| Formula | Symmetry | Case | observed | Method | Remark | Formation energy [eV/atom] |
|---|---|---|---|---|---|---|
| SnNiCu2S4 | Fmm2, no. 42 | - | - | WC | - | -0.33 |
| CoF3 | Pm-3m, no. 221 | - | CoF3 (R-3c): formation enthalpy -193.8 kcal/mol (298 K) | r2SCAN | doubtful: it includes the strain energy of another functional's geometry | -2.05 |
| rutile VO2 | - | - | formation enthalpy -713 kJ/mol (tetragonal) | LAK | doubtful: it includes the strain energy of another functional's geometry | -2.74 |
| Ag2Se | Cmce, no. 64 | - | Ag2Se (P212121): formation enthalpy -38 kJ/mol, or -0.131 eV/atom (298 K) | r2SCAN | - | -0.09 |
| ZnSiS3 | - | sheet | - | PBE | doubtful: it includes the strain energy of another functional's geometry | -0.40 |
| ZnSnSe2 | P3m1, no. 156 | - | - | PET-OMat-S (machine-learned potential) | - | -0.45 |
| Co3Ni2Si10 | C2/m | - | - | LDA | doubtful: it includes the strain energy of another functional's geometry | -0.59 |
| PbGe | P63mc, no. 186 | - | - | PW91 | - | 0.28 |
| CuNi2Co5 | P3m1, no. 156 | - | - | PBE | doubtful: it includes the strain energy of another functional's geometry | 0.03 |
| La3LuO6 | Cm | - | - | r²SCAN+rVV10 | - | -3.74 |
| Zr3HfO8 | Pmm2, no. 25 | - | - | r²SCAN+D3(BJ) | - | -3.73 |
| CuMg2 | P6222, no. 180 | - | CuMg2 (orthorhombic, Fddd): formation enthalpy -0.102 eV/atom (298 K) | PET-OMat-S (machine-learned potential) | - | -0.11 |
| FeCoB | Cm | - | - | PBE | - | -0.28 |
| GePbCSn | P3m1 | - | - | LDA | doubtful: it includes the strain energy of another functional's geometry | 0.68 |
| SnInAu | F-43m, no. 216 | - | - | r2SCAN | - | -0.20 |
| Ta2O5 | I4/mmm, no. 139 | - | Ta2O5 (phase not stated): formation enthalpy -489 kcal/mol, or -3.029 eV/atom (298 K) | PBEsol | - | -2.73 |
| Ga2AlP3 | P63mc | - | - | PET-MAD-S 1.6 (machine-learned potential) | - | -0.59 |
| NbVCa2O6 | P4/mmm, no. 123 | - | - | r2SCAN | doubtful: it includes the strain energy of another functional's geometry | -3.09 |
| 3C-SiC | F-43m, no. 216 | - | formation enthalpy -62.7 kJ/mol (3C, 298 K) | SevenNet-0 (machine-learned potential) | - | -0.28 |
| SbBN2 | Amm2 | - | - | r2SCAN | doubtful: it includes the strain energy of another functional's geometry | 0.32 |
| GeSi4C4Sn | Imm2, no. 44 | - | - | LDA | - | 0.08 |
| MoWSe6 | Amm2, no. 38 | - | - | PBEsol | - | 0.18 |
| GaInNAs | P3m1, no. 156 | - | - | PBEsol | - | 0.18 |
| LuY | P-6m2 | - | - | MACE-MPA-0 (machine-learned potential) | - | 0.01 |
| NbSc2SrO6 | R32, no. 155 | - | - | r2SCAN | doubtful: it includes the strain energy of another functional's geometry | -3.14 |
| TaTiSi2 | Pm, no. 6 | - | - | r2SCAN | - | -0.38 |
| AuInCu6S4 | R-3, no. 148 | - | - | PET-OMAD-S (machine-learned potential) | - | 0.01 |
| SnCuIn3 | Cm, no. 8 | - | - | r2SCAN | doubtful: it includes the strain energy of another functional's geometry | 0.10 |
| TiZrPb2O6 | R3m, no. 160 | - | - | PBE | - | -2.36 |
| VTaSe5 | Pmn21, no. 31 | - | - | r2SCAN | doubtful: it includes the strain energy of another functional's geometry | -0.51 |
| NbTiO4 | P-4m2, no. 115 | - | - | revPBE | doubtful: it includes the strain energy of another functional's geometry | -2.47 |
| NbInCs4Br12 | R-3m, no. 166 | - | - | SevenNet-l3i5 (machine-learned potential) | - | -1.43 |